RPBE//rev-vdW-DF2 predicts that the decomposition of surface-bound AlH2(CH3) to surface-bound AlH2 and CH3 on aluminum-terminated NiAl(100) (remark: no saddle was found on the path) has a barrier along the proposed path, relative to the adsorbed reactant of 0.77 eV and a maximum energy along the proposed reaction path, relative to the gas-phase reactant of -1.52 eV.